DFT results

compound & symmetry & method & remark & formation energy from the elements [eV atom⁻¹] \\
\hline
Nb3Os & P4/mmm & MACE-MPA-0 (machine-learned potential) & - & -0.23 \\
Ba3HfMn2O9 & P3m1 & DFT (r2SCAN) & - & -2.95 \\
YLuH$_{2}$O$_{2}$S$_{2}$ & Pm & hybrid DFT (HSE06) & - & -2.20 \\
LaMnP$_{2}$ & R-3m & DFT (r2SCAN) & - & -0.98 \\
Fe$_{3}$CoS$_{6}$ & R-3 & DFT-PBEsol & - & -0.49 \\
Ti$_{4}$RuPd & P4/mmm & DFT-PBEsol & - & -0.50 \\
AgCu$_{3}$ & P4/nmm & DFT-PBEsol & - & 0.05 \\
Ba$_{2}$BiNbO$_{6}$ & P-1 & DFT (LDA) & doubtful: it includes the strain energy of another functional's geometry & -3.00 \\
LaAuS$_{2}$ & Pnnm & hybrid DFT (HSE06) & - & -1.55 \\
Ba$_{4}$GaTaO$_{8}$ & Cmmm & MACE-MPA-0 (machine-learned potential) & - & -2.83 \\
ordered Mg$_{0.25}$Cd$_{0.25}$Hg$_{0.5}$S & P4mm & LAK & doubtful: it includes the strain energy of another functional's geometry & -0.49 \\
ScCoGa$_{5}$ & P4/mmm & BEEF-vdW & - & -0.42 \\
Ti$_{3}$SnO & Pm-3m & hybrid DFT (HSE06) & doubtful: it includes the strain energy of another functional's geometry & -1.23 \\
Ti$_{5}$Ir$_{6}$Cu & Immm & DFT (r2SCAN) & - & -0.85 \\
Ba$_{3}$ScCa$_{2}$O$_{9}$ & P-3m1 & DFT-PBEsol & - & -2.21 \\
Co4PtAl5 & P4/mmm & MS-B86bl & doubtful: it includes the strain energy of another functional's geometry & -0.71 \\
InGa$_{3}$Al$_{3}$P$_{7}$ & R3m & DFT (r2SCAN) & - & -0.58 \\
KIBr$_{2}$ & R-3m & DFT-PBEsol & - & -1.09 \\
Ca3LaS4 & Cmmm & PET-OMAD-S (machine-learned potential) & - & -2.15 \\
ordered YIn$_{0.75}$Ga$_{0.25}$O$_{3}$ & P-1 & mBEEF & doubtful: it includes the strain energy of another functional's geometry & -2.85 \\
Mn$_{2}$CoIn & F-43m & SOGGA & doubtful & 0.14 \\
Fe$_{2}$NiZnP & P4/mmm & WC & not the ground state; doubtful: it includes the strain energy of another functional's geometry & 0.25 \\
Zr3TiSe8 & Cmmm & r²SCAN+rVV10 & doubtful: it includes the strain energy of another functional's geometry & -1.35 \\
Ca$_{2}$LiGe$_{3}$Al$_{4}$ & P-4m2 & mBEEF & - & -0.26 \\
KAlSe2 & I-42d & PET-OMAD-S (machine-learned potential) & - & -1.07 \\
NbMn$_{2}$S$_{6}$ & C2/m & rVV10 & - & -0.84 \\
Pb$_{2}$MnZnO$_{2}$SeS & P3m1 & SOGGA & doubtful: it includes the strain energy of another functional's geometry & -0.80 \\
HfSnPt$_{2}$S$_{8}$ & P2/m & rev-vdW-DF2 & - & -0.76 \\
MgPb4SSe4 & I4/m & hybrid DFT (HSE06) & - & -0.73 \\
BaSe6 & C2/c & vdW-DF2 & doubtful: it includes the strain energy of another functional's geometry & -0.48 \\
MnRu$_{2}$PtNi$_{4}$ & P4/mmm & MACE-MPA-0 (machine-learned potential) & - & 0.05 \\
Hf$_{6}$Ga$_{2}$B & P4/mmm & MACE-MPA-0 (machine-learned potential) & - & -0.29 \\